Calculated properties

PBEsol ΔSCF on r2SCAN+rVV10 geometries run on NH2- and NH-covered beta-phase Si3N4(0001) (6.0 and 6.0 per nm², respectively), surface N atom (bonded to 2 H and Si, and to Fe of the adsorbate; donating an H bond to N; level with the adsorbate-free surface's top heavy atom) beside the adsorbed product of the step Fe(CO)5 → Fe(CO)4* + CO, coverage 0.67 per nm² (remark: its lab check passed, but had no case like this; the product may have lower forms; less sure, as electrons probably drifted into a level that the hole pulls down) finished: N 1s core-level binding energy (CLBE, from the surface's pre-adsorption vacuum level, aligned to one measured peak) = 402.68 eV, ΔBE(N 1s) vs. the substrate peak = 2.13 eV
r2SCAN ΔSCF on r2SCAN+rVV10 geometries run on bare, unpassivated (001) surface of the monoclinic polymorph of HfO2, N atom (in C4H13N2Si; bonded to 2 C and Si) of reacted SiH(NMe2)3 (split into C4H13N2Si (on Hf and O) and C2H6N (on Hf)), coverage 0.95 per nm² (remark: its lab check passed, but had no case like this; the surface is metastable, as it has a lower form; other products may be lower) finished: N 1s core-level binding energy (CLBE, from the surface's pre-adsorption vacuum level, aligned to one measured peak) = 404.04 eV